Computed values

At the ωB97M-V//ωB97X-D3(BJ) level, the product complex of the gas-phase reaction Mo(N(CH3)2)4 + Si(NH2)4 → Mo(N(CH3)2)3(NH2) + Si(NH2)3(N(CH3)2) (singlet; second reactant: a molecular model of an amino group; surface modeled: silicon nitride) (remark: not checked against measurements; spin-contaminated) shows an enthalpy at 298 K relative to the separated reactants of -10.5 kJ/mol.
At the r2SCAN-D4//ωB97X-D3(BJ) level, an intermediate of the gas-phase ligand exchange AlH(CH3)2 + Al(N(CH3)2)3 → AlH(N(CH3)2)(CH3) + Al(N(CH3)2)2(CH3) (singlet, with both the old and the new bonds) (remark: not checked against measurements) shows an enthalpy at 298 K relative to the separated reactants of -151.1 kJ/mol.
According to PW6B95-D3(BJ)//ωB97X-D3(BJ), the prereaction complex for the ligand exchange TaHCl4(g) + AlH3(g) → TaH2Cl3(g) + AlH2Cl(g) (singlet) (remark: not checked against measurements) has an enthalpy at 298 K relative to the separated reactants of -126.0 kJ/mol.
According to r2SCAN-D4//ωB97X-D3(BJ), the product-complex minimum on the gas-phase potential energy surface for the protolysis PtF6 + HBr → PtBrF5 + HF (triplet) (remark: not checked against measurements; strong spin-orbit coupling is left out) has an enthalpy at 298 K relative to the separated reactants of -126.4 kJ/mol.
According to r2SCAN-D4//ωB97X-D3(BJ), the reactant complex of the gas-phase protolysis Nb(NH2)F4 + NH3 → Nb(NH2)2F3 + HF (singlet) (remark: not checked against measurements) has an enthalpy at 298 K relative to the separated reactants of -86.6 kJ/mol.
At the PW6B95-D3(BJ)//ωB97X-D3(BJ) level, the complex of Mo(N(CH3)2)3I with HN(CH3)2 formed in the gas-phase protolysis of Mo(N(CH3)2)4 by HI (singlet) (remark: not checked against measurements) shows an enthalpy at 298 K relative to the separated reactants of -127.3 kJ/mol.
According to ωB97M-V//ωB97X-D3(BJ), the reactant adduct in the vapor-phase protolysis step In(OH)2Cl + H2O → In(OH)3 + HCl (singlet) (remark: not checked against measurements) has an enthalpy at 298 K relative to the separated reactants of -74.4 kJ/mol.
At the PBE0-D3(BJ)//ωB97X-D3(BJ) level, the exit-channel complex of the gas-phase SiH(OCH3)3 + AlH3 → SiH2(OCH3)2 + AlH2(CH3O) ligand exchange (singlet) (remark: not checked against measurements) shows an enthalpy at 298 K relative to the separated reactants of -126.1 kJ/mol.